compound & case & method & remark & result \\
\hline
Cl interstitial in low-density amorphous InGaZnO$_4$ (4.75 g/cm³) & charge -1, as a chloride ion, with Cl bonded to Zn at 2.36 Å, In at 2.50 Å & r²SCAN & a learned potential made the glass & harmonic wavenumber of the highest localised defect vibration (host immobilised) 242 cm^-1; net charge on that Cl (Bader partitioning) -0.63 e \\
O interstitial in amorphous In-Zn-O (In:Zn = 1:3) & charge -2, as an oxide ion, with O bonded to Zn at 1.96 Å, Zn at 1.97 Å, In at 2.16 Å & r²SCAN & a learned potential made the glass & harmonic wavenumber of the highest localised defect vibration (host immobilised) 504 cm^-1; net charge on that O (Bader partitioning) -1.30 e \\
O at an interstitial site in amorphous In-Ga-Zn oxide (In:Ga:Zn = 4:2:3 at. ratio) & charge -2, as an oxide ion, with O bonded to Zn at 2.02 Å, Zn at 2.03 Å, In at 2.22 Å, In at 2.26 Å & r²SCAN & a learned potential made the glass & harmonic wavenumber of the highest localised defect vibration (host immobilised) 478 cm^-1; net charge on that O (Bader partitioning) -1.28 e \\
substitutional fluorine impurity (F_O) in amorphous In-Ga-Zn-O of composition In:Ga:Zn = 3:1:2 & charge +1, as a fluoride ion, with F bonded to In at 2.12 Å, In at 2.32 Å, In at 2.40 Å, In at 2.43 Å & r²SCAN & a learned potential made the glass & harmonic wavenumber of the highest localised defect vibration (host immobilised) 423 cm^-1; net charge on that F (Bader partitioning) -0.80 e \\
Cl at an interstitial site in amorphous In-Ga-Zn oxide (In:Ga:Zn = 5:1:6 at. ratio) & charge -1, as a chloride ion, with Cl bonded to Zn at 2.42 Å, Ga at 2.63 Å, Zn at 2.79 Å, In at 2.84 Å & r²SCAN & a learned potential made the glass & harmonic wavenumber of the highest localised defect vibration (host immobilised) 218 cm^-1; net charge on that Cl (Bader partitioning) -0.70 e \\
F dopant at the O site of amorphous Ga-Zn-O with cation ratio Ga:Zn = 1:5 & charge +1, as a fluoride ion, with F bonded to Zn at 2.00 Å, Zn at 2.08 Å, Zn at 2.09 Å & r²SCAN & a learned potential made the glass & harmonic wavenumber of the highest localised defect vibration (host immobilised) 384 cm^-1; net charge on that F (Bader partitioning) -0.79 e \\
Cl dopant at the O site of amorphous Ga-Zn-O with cation ratio Ga:Zn = 5:1 & charge +1, as a chloride ion, with Cl bonded to Ga at 2.25 Å, Ga at 2.28 Å & r²SCAN & a learned potential made the glass; a lower form of another sort isn't counted & harmonic wavenumber of the highest localised defect vibration (host immobilised) 342 cm^-1; net charge on that Cl (Bader partitioning) -0.63 e \\